## amorphous phase of InGaZnO4 (270 K/ps quench), O atom (bonded to 1 In and 3 Zn at 2.01 to 2.06 Å), defect-free, quenched sample 5
r²SCAN results
remark: such values missed their lab check; a learned potential made the glass; the sign means little, as η is near 1
C_Q (e²qQ/h) of ¹⁷O: 1.78 MHz
quadrupole asymmetry parameter η: 0.97